Compound & Case & Functional & Ti-N distance (bond that the reaction breaks) [Å] & Ti-N Mayer bond order (bond that the reaction breaks) & Al-I distance (bond that the reaction breaks) [Å] & Al-I Mayer bond order (bond that the reaction breaks) & Ti-I distance (bond that the reaction forms) [Å] & Ti-I Mayer bond order (bond that the reaction forms) \\
\hline
reactant complex of the gas-phase ligand exchange Ti(N(CH3)2)4 + AlI3 → Ti(N(CH3)2)3I + Al(N(CH3)2)I2 & singlet spin state & ωB97X-D3(BJ) & 2.14 & 0.51 & 2.50 & 1.05 & 3.94 & 0.08 \\